{"compound": "ordered AlP0.75Sb0.25", "space_group": "R3m, No. 160", "system": "Fe-on-Al substitution (site 4 of 4), sublattice concentration 1/16", "method": "optB88-vdW", "remark": "doubtful: it includes the strain energy of another functional's geometry", "substitution energy [eV]": 2.3}
{"compound": "potassium tantalate (KTaO3)", "space_group": "Pm-3m, No. 221", "system": "N-on-O substitution, sublattice concentration 1/24", "method": "MACE-MPA-0 (machine-learned potential)", "substitution energy [eV]": 4.8}
{"compound": "GeSc2Te4", "space_group": "I-4m2", "system": "Al substituting for Ge, 1 in 5", "method": "LDA", "remark": "doubtful: it includes the strain energy of another functional's geometry", "substitution energy [eV]": -0.2}
{"compound": "TaNb2CN2", "space_group": "C2, No. 5", "system": "P-on-C substitution, ε_biaxial = +2.4%, strain plane (100) in the ordered-cell basis, doping level 1/4", "method": "PBEsol", "remark": "doubtful: it includes the strain energy of another functional's geometry", "substitution energy [eV]": 0.4}
{"compound": "ordered Ta0.5Nb0.5C", "space_group": "P-6m2, No. 187", "system": "Sb-on-Nb substitution, sublattice concentration 1/9", "method": "PET-OMat-S (machine-learned potential)", "substitution energy [eV]": 3.9}
{"compound": "ordered MoSe0.5Te1.5", "space_group": "P3m1, No. 156", "system": "Sb-on-Te substitution (site 3 of 3), sublattice concentration 1/12", "method": "PET-OMat-S (machine-learned potential)", "remark": "doubtful: it includes the strain energy of another functional's geometry", "substitution energy [eV]": 0.9}
{"compound": "MgAg2Al", "space_group": "Fm-3m, No. 225", "system": "Pd-on-Ag substitution, sublattice concentration 1/16", "method": "PET-OMat-S (machine-learned potential)", "substitution energy [eV]": -1.4}
{"compound": "rock-salt cadmium sulfide", "space_group": "Fm-3m, No. 225", "system": "Cu-on-Cd substitution, sublattice concentration 1/16", "method": "MACE-MPA-0 (machine-learned potential)", "substitution energy [eV]": 1.4}
{"compound": "MoTe4Br", "space_group": "P-1, No. 2", "system": "Sb-on-Te substitution (site 1 of 4), sublattice concentration 1/16", "method": "r2SCAN", "remark": "doubtful: it includes the strain energy of another functional's geometry", "substitution energy [eV]": 0.9}
{"compound": "In5Ga2AlSb8", "space_group": "Amm2, No. 38", "system": "Si-on-Ga substitution, sublattice concentration 1/4", "method": "PBE", "remark": "doubtful", "substitution energy [eV]": 1.1}
{"compound": "Te2Se", "space_group": "C2", "system": "Br substituting for Se, 1 in 8", "method": "optB88-vdW", "substitution energy [eV]": -0.2}
{"compound": "CdZn5O6", "space_group": "P3m1, No. 156", "system": "Cl-on-O substitution (site 4 of 6), sublattice concentration 1/18", "method": "MACE-MPA-0 (machine-learned potential)", "substitution energy [eV]": 1.8}